Calculated properties

Task: estimate the r2SCAN+rVV10 result for the reaction Al-N-H* + AlMe3 → Al-N-AlMe2* + CH4 (next cycle's ligand exchange; following N-H* + AlMe3 → N-AlMe2* + CH4 and then N-AlMe2* + NH3 → N-AlMe(NH2)* + CH4 and then N-AlMe(NH2)* + NH3 → N-Al(NH2)2* + CH4; the grafted Al is bonded to one N and two NH2 of the surface) on β-Si3N4(0001) terminated with 6.0 NH2 and 6.0 NH groups per nm² (1.50 nm² surface cell) (remark: other bonds change too).
Answer: equilibrium length of the product's newly created Al-N bond 1.95 Å

Q: What does HSE06 give for the complex formed by an oxygen monovacancy and strontium substituting for hafnium in m-hafnium oxide (lowest-energy configuration for each charge state) (remark: not checked against measurements)?
A: The ΔV_rel (q = -2, E_F = E_V) is 10.2 Å3, the relaxation volume (charge state -2, electron reservoir at the CBM) is 10.1 Å3, the linear strain dependence of the formation energy under in-plane biaxial tension on (001), defect charge -2, Fermi level pinned at the valence band edge is -265 meV/% and the strain derivative of the defect formation energy under uniaxial tension along [100], charge state -2, Fermi level at the VBM is -125 meV/%.

Task: estimate the r2SCAN ΔSCF on r2SCAN+rVV10 geometries result for a surface N atom (bonded to 3 Al, and to C of the adsorbate; level with the adsorbate-free surface's top heavy atom) beside reacted W(CO)6 (split into C6O5W (on Al and N) and O (on Al)) on bare AlN(10-10) (coverage 1.08 per nm²) (remark: its lab check passed, but had no case like this; other products may be lower).
Answer: N 1s core-level binding energy (CLBE, from the surface's pre-adsorption vacuum level, aligned to one measured peak) 402.64 eV, N 1s relative binding energy (substrate line set to zero) 1.53 eV, N 1s XPS shift due to initial-state effects, measured from the substrate's own peak 1.39 eV and core-hole screening contribution to the N 1s BE shift relative to the substrate signal 0.14 eV

Q: What does r²SCAN give for the complex formed by strontium substituting for lanthanum and magnesium substituting for aluminum in rhombohedral lanthanum aluminate [R-3c] (lowest-energy configuration for each charge state) (remark: rough, as the host's stress is far from linear; the pair may not be bound; not checked against measurements)?
A: The minimum principal component of the elastic dipole tensor, charge state -2, Fermi level at the valence band maximum (positive for expansion) is 8.8 eV, the intermediate principal component of the defect elastic dipole in charge state -2, Fermi energy at the valence-band maximum, positive for a defect that expands the host is 10.0 eV and the maximum principal elastic dipole, charge -2, E_F − E_VBM = 0 (positive for expansion) is 10.8 eV.

Q: What does HSE06 (partly with r2SCAN force constants) + T-matrix and Boltzmann transport give for iron substituting for indium in rhombohedral indium gallium zinc oxide (ZnInGaO4) [R3m] (ordered host, defect charge +1, spin moment 4 μ_B per defect, carrier scattering of phonons omitted, defect density 1E20/cm³, 300 K, single-mode RTA) (remark: the same calculation in r2SCAN missed its lab check on dopants that give free carriers; the defect's scattering is probably a little low; leaves out scattering by the defect's spin or reorientation; the change in the bonds probably reaches beyond the atoms calculated; the real, disordered material conducts heat much less well)?
A: The phonon frequency at 50% cumulative lattice thermal conductivity is 1.7 THz and the Λ_ph at 50% cumulative κ_ph is 200 nm.

Task: estimate the r2SCAN with half a core hole result for an O atom (of a hydroxyl; neighbours Ga at 1.90 Å (which has 4 O), Ga at 1.94 Å (4 O); H at 0.979 Å; 0.98 Å from the defect) at interstitial H (charge +1; as a hydroxyl; nearest metals Ga at 2.4 Å, Ga at 2.4 Å, Ga at 3.0 Å, Ga at 3.1 Å and In at 3.4 Å) in In-Ga-O in the amorphous phase (In:Ga at. ratio 1:2) (broadened by 1 eV, energy scale aligned to the experimental peak of ZnO) (remark: not checked against measurements; a learned potential made the glass).
Answer: O K-edge XANES peak height (absolute cross section, peak 1 of 3) 1.51 Mb, cross section at the 2nd of 3 maxima in the O K-edge NEXAFS 1.35 Mb and O K-edge absorption cross section at the 3rd of 3 peaks 0.66 Mb

Q: What does HSE06 give for the complex formed by a nitrogen monovacancy and sulfur substituting for nitrogen in wurtzite gallium nitride [P63mc] (charge +1, spin 1/2, about C1 symmetry, nucleus: Ga with 4 N at 1.94 to 1.95 Å, 5.46 Å from the atom with the most spin)?
A: The e²qQ/h for ⁶⁹Ga is 2.94 MHz, the quadrupolar asymmetry parameter η_Q is 0.79, the atomic spin population (Voronoi partitioning) is 0.006 electrons, the s-orbital spin population in the atom's PAW sphere is 0.002 electrons, the spin-up minus spin-down p occupation in the atom's PAW sphere is 0.003 electrons and the d-orbital spin population in the atom's PAW sphere is 0.001 electrons.

Task: estimate the PBEsol result for rutile-type TiO2 with 1 substitutional Lu on the Ti sublattice and 1 interstitial H per 16-formula-unit cell (most stable of the configurations tested, unstressed, P1 space group) (remark: not checked against measurements; the rutile cell can't hold a distortion that may lower it).
Answer: wavenumber of the lowest-lying optic mode at the Brillouin-zone centre (49-atom cell, no LO–TO splitting) 49 cm-1 and highest zone-centre optical phonon frequency in the 49-atom cell without LO-TO splitting 3260 cm-1

Task: estimate the RPBE//rev-vdW-DF2 result for the reaction CH3OH* → CH3O* + H* on Rh(211) precovered with 1.7 (Cp) per nm² (1.78 nm² cell) (remark: the search may have missed a lower arrangement of the layer; any barrier to entering the layer is left out).
Answer: transition-state energy relative to the gas-phase reactant 0.71 eV

Q: What does HSE06 give for an aluminum monovacancy in θ-alumina (Al sublattice position coordinated by 4 O atoms, mean separation 1.77 Å, total spin magnetization 3 μB (charge state +2), 2 μB (charge state +1)) (remark: the same atoms are lower as another defect; the spin is unsure; such energies were too low in their lab check)?
A: The vertical emission energy for radiative electron capture at charge state +2 is 4.87 eV and the vertical valence-band-to-defect transition energy, initial charge +2 is 1.71 eV.

Q: What does HSE06 on r2SCAN+rVV10 geometries give for cubic rocksalt (B1) GaN with beryllium and germanium substituting 16.7% and 16.7% of the cations, respectively (fully relaxed, single Ga32Be8Ge8N48 SQS) (remark: not checked against measurements)?
A: The VBM relative to wurtzite, aligned at the anions is -0.23 eV and the lowest unoccupied level relative to that of the wurtzite phase, aligned at the anions is -1.03 eV.

Q: What does r²SCAN give for B migration by the interstitial mechanism in alpha-quartz GeO2 [P3121] (path: the lowest for long-range travel along one line, charge +3) (remark: depends on the cell's size; a rival form or path lies close; not checked against measurements)?
A: The migration volume ΔV_m = ∂E_m/∂P is -1.7 Å3, the strain derivative of the migration barrier for biaxial strain in the (001) plane (tensile positive) is 47 meV/%, the (∂E_m/∂ε)_min over orientations, uniaxial stress along [100], tension positive is -5 meV/% and the max. dE_m/dε over orientations (uniaxial stress ∥ [100], tensile ε > 0) is 44 meV/%.

Q: What does r2SCAN+rVV10 give for (001)-oriented polar orthorhombic Hf0.5Zr0.5O2 (space group Pca2_1) between short-circuited oxygen-terminated RuO2(100) electrodes (10 cation planes thick, ordered alloy, rutile RuO2 strained to fit the film, abrupt single-domain model, polarization counted from cubic fluorite) (remark: not checked against measurements)?
A: The algebraically smaller principal strain of the electrode made commensurate with the film (compression negative) is -4.0 % and the max. principal electrode strain for lattice matching to the film (tensile > 0) is -1.3 %.

Task: estimate the binary-encounter-Bethe (BEB) theory on Hartree-Fock orbitals with an ωB97M-V threshold result for gaseous B(GeH3)Cl2 (name: dichloro(germyl)borane) (remark: this method missed its lab check).
Answer: maximum of the total ionization cross section σ_ion(E) for electron collisions 12.1 Å²

Q: What does PBEsol give for the band of the symmetric C-H stretch of CH3 bonded to Pt (2 modes per cell) at the reacting site after the step Pt(MeCp)Me3 → Pt(MeCp)Me2* + Me* on Ru(0001) covered by a quarter monolayer of hcp-hollow O in a (2×2) structure (1.0 nm² supercell) (remark: such values missed their lab check in r2SCAN+rVV10; the product may have lower forms)?
A: The harmonic freq. (intensity-weighted avg.) is 2915 cm-1.

Q: What does PBEsol on rescaled r2SCAN geometries give for an additional O atom in a-Ta50Si20N30 (1 cell, minimum-energy site, neighbor distances d(Ta) = 2.09, 2.11, 2.15, 2.20 Å, excl. ZPE) (remark: not checked against measurements; the glass itself settled at a site, which makes this unsure; a site's energy may be too low, if the glass itself settled; a most stable site has a host atom moved to another place, and a lower one may have been missed; a learned potential made the glass)?
A: The energy change per atom on dissolving from triplet O2 gas into the most stable site is -3.81 eV.